At the r2SCAN+rVV10 shifted to the HSE06 gap level, C14H14S2 (space group No. 14) shows a refractive index at 589 nm (along b) of 1.69, a refractive index at 589 nm (perpendicular to the bc plane) of 1.90 and a refractive index at 589 nm (along c) of 2.14.
According to r2SCAN+rVV10 shifted to the HSE06 gap, C13H14ClN (space group P21) has a refractive index at 589 nm (at 13° from a) of 1.77, a refractive index at 589 nm (along b) of 1.85 and a refractive index at 589 nm (at 19° from c) of 1.95.
According to r2SCAN+rVV10 shifted to the HSE06 gap, BaAg2Cl8 (space group No. 97) has a refractive index at 589 nm (across c) of 2.44 and a refractive index at 589 nm (along c) of 3.27.
According to r2SCAN+U+rVV10 shifted to the HSE06 gap, BaMnCl6 (space group No. 15) has a refractive index at 589 nm (at 23° from c) of 2.39, a refractive index at 589 nm (at 24° from a) of 2.52 and a refractive index at 589 nm (along b) of 2.79.
According to r2SCAN+rVV10 shifted to the HSE06 gap, K2Ho2US6 (space group No. 12) has a refractive index at 589 nm (perpendicular to the ab plane) of 2.01, a refractive index at 589 nm (at 3° from a) of 2.19 and a refractive index at 589 nm (at 3° from b) of 2.19.
When CaMgB6O8(OH)6·3H2O (P2/c) is measured, the refractive index is 1.53 (hydroboracite, at 589 nm, anisotropic crystal). According to r2SCAN shifted to the HSE06 gap, hydroboracite (CaMgB6O8(OH)6·3H2O) has a refractive index at 589 nm (at 35° from c) of 1.52, a refractive index at 589 nm (along b) of 1.54 and a refractive index at 589 nm (at 22° from a) of 1.57.
At the r2SCAN+U shifted to the HSE06 gap level, V2OF5 (space group No. 7) shows a refractive index at 589 nm (along c) of 1.71, a refractive index at 589 nm (along b) of 1.98 and a refractive index at 589 nm (perpendicular to the bc plane) of 2.10.
According to r2SCAN shifted to the HSE06 gap, KLaMo2O8 (space group No. 164) has a refractive index at 589 nm (across c) of 1.81 and a refractive index at 589 nm (along c) of 1.86.
According to r2SCAN+rVV10 shifted to the HSE06 gap, ReIn2H5 (space group No. 107) has a refractive index at 589 nm (across c) of 3.55 and a refractive index at 589 nm (along c) of 2.61.
At the r2SCAN+rVV10 shifted to the HSE06 gap level, BeSnSb2 (space group I-42d) shows a refractive index at 589 nm (across c) of 5.19 and a refractive index at 589 nm (along c) of 4.31.
At the r2SCAN+rVV10 shifted to the HSE06 gap level, RbICl4 (space group I4/mcm) shows a refractive index at 589 nm (across c) of 1.95 and a refractive index at 589 nm (along c) of 2.25.
At the r2SCAN shifted to the HSE06 gap level, ordered LiZrIrSn0.5Ge0.5 (space group No. 115) shows a refractive index at 589 nm (across c) of 4.52 and a refractive index at 589 nm (along c) of 4.57.
At the r2SCAN+rVV10 shifted to the HSE06 gap level, AcIBr2 (space group No. 63) shows a refractive index at 589 nm (along a) of 2.19, a refractive index at 589 nm (along b) of 2.18 and a refractive index at 589 nm (along c) of 2.13.
According to r2SCAN+U shifted to the HSE06 gap, Ni3OF5 (space group No. 31) has a refractive index at 589 nm (along a) of 1.78, a refractive index at 589 nm (along b) of 1.72 and a refractive index at 589 nm (along c) of 1.72.
At the r2SCAN shifted to the HSE06 gap level, KAsF6 (space group No. 166) shows a refractive index at 589 nm (across c) of 1.41 and a refractive index at 589 nm (along c) of 1.42.
At the r2SCAN+rVV10 shifted to the HSE06 gap level, GeAsP (space group No. 1) shows a refractive index at 589 nm (at 23° from c) of 4.25, a refractive index at 589 nm (at 34° from b) of 4.70 and a refractive index at 589 nm (at 36° from a) of 4.89.
According to r2SCAN+rVV10 shifted to the HSE06 gap, K2DyTmSe4 (space group No. 10) has a refractive index at 589 nm (perpendicular to the ab plane) of 2.31, a refractive index at 589 nm (along b) of 2.47 and a refractive index at 589 nm (along a) of 2.48.
According to r2SCAN shifted to the HSE06 gap, Na2BaV2O7 (space group R32) has a refractive index at 589 nm (across c) of 1.76 and a refractive index at 589 nm (along c) of 1.71.
According to r2SCAN+rVV10 shifted to the HSE06 gap, Cs2SiSe4 (space group No. 12) has a refractive index at 589 nm (along b) of 2.09, a refractive index at 589 nm (at 11° from c) of 2.12 and a refractive index at 589 nm (at 21° from a) of 2.53.
At the r2SCAN+rVV10 shifted to the HSE06 gap level, C6H11N3O3 (space group No. 4) shows a refractive index at 589 nm (along c) of 1.59, a refractive index at 589 nm (along b) of 1.59 and a refractive index at 589 nm (perpendicular to the bc plane) of 1.61.
According to r2SCAN shifted to the HSE06 gap, Ra3ZnNb2O9 (space group No. 164) has a refractive index at 589 nm (across c) of 2.21 and a refractive index at 589 nm (along c) of 2.19.
At the r2SCAN shifted to the HSE06 gap level, LaCuS2 (space group P21/c) shows a refractive index at 589 nm (nearly perpendicular to the bc plane) of 2.95, a refractive index at 589 nm (along b) of 3.09 and a refractive index at 589 nm (at 3° from c) of 3.16.
At the r2SCAN shifted to the HSE06 gap level, Li3SmY2Se6 (space group No. 12) shows a refractive index at 589 nm (perpendicular to the ab plane) of 2.54, a refractive index at 589 nm (along a) of 2.68 and a refractive index at 589 nm (along b) of 2.68.
At the r2SCAN shifted to the HSE06 gap level, Hf2ZrPt4Sb4 (space group No. 121) shows a refractive index at 589 nm (across c) of 5.18 and a refractive index at 589 nm (along c) of 5.05.
According to r2SCAN+rVV10 shifted to the HSE06 gap, NaAgSnCl4 (space group No. 74) has a refractive index at 589 nm (along a) of 1.99, a refractive index at 589 nm (along b) of 2.02 and a refractive index at 589 nm (along c) of 2.01.
Experimentally, KH2AsO4 (I-42d) has a refractive index of 1.5674 (tetragonal, at 589 nm, in the basal plane) and a refractive index of 1.5252 (tetragonal, single crystal, at 486.1 nm, along c). According to r2SCAN shifted to the HSE06 gap, KH2AsO4 (space group I-42d) has a refractive index at 589 nm (across c) of 1.61 and a refractive index at 589 nm (along c) of 1.56.
At the r2SCAN+U shifted to the HSE06 gap level, Mn2P5O16 (space group No. 13) shows a refractive index at 589 nm of 1.70, a birefringence at long wavelengths of 4.061, a birefringence at 589 nm of 0.495, an onset of direct absorption at 1 per μm of 0.29 eV, a calculated onset above band gap of 0.00 eV and an onset of direct absorption at 10 per μm of 0.38 eV.
According to r2SCAN+rVV10 shifted to the HSE06 gap, C14H9NOS (space group No. 4) has a refractive index at 589 nm (along b) of 1.70, a refractive index at 589 nm (at 47° from a) of 1.89 and a refractive index at 589 nm (at 30° from c) of 2.23.
At the r2SCAN+U shifted to the HSE06 gap level, Li2Mn(CO3)(PO4) (space group No. 11) shows a refractive index at 589 nm (at 18° from a) of 1.64, a refractive index at 589 nm (along b) of 1.77 and a refractive index at 589 nm (at 20° from c) of 1.85.
According to r2SCAN+rVV10 shifted to the HSE06 gap, Sr2ZnBr6 (space group No. 14) has a refractive index at 589 nm (at 12° from a) of 1.94, a refractive index at 589 nm (along b) of 1.95 and a refractive index at 589 nm (at 22° from c) of 1.95.
At the r2SCAN shifted to the HSE06 gap with spin–orbit coupling level, Pb3(SeO3)2I2 (space group C2/c) shows a refractive index at 589 nm (at 36° from a) of 2.24, a refractive index at 589 nm (along b) of 2.45 and a refractive index at 589 nm (at 40° from c) of 2.56.
According to r2SCAN+rVV10 shifted to the HSE06 gap, Na2TmSbSe4 (space group No. 10) has a refractive index at 589 nm (nearly perpendicular to the ab plane) of 2.97, a refractive index at 589 nm (along b) of 3.47 and a refractive index at 589 nm (at 7° from a) of 3.53.